| Crystal | Space group | Method | Remark | Enthalpy of mixing ΔH_mix from the P3̄m1 end members NiO₂ and PtO₂ [meV per atom] |
|---|---|---|---|---|
| monoclinic NiPtO₄ | P2/m, No. 10 | r²SCAN+rVV10 | doubtful: it includes the strain energy of another functional's geometry | 28.41 |